Simulation summary

tetragonal BaAcO2Br (space group No. 107) by HSE06 → calculated energy gap 4.2 eV
K3OsH7 (space group Fmm2), 189Os Mössbauer spectrum by r2SCAN → δ(Os) relative to the ¹⁸⁹Ir source 0.10 mm/s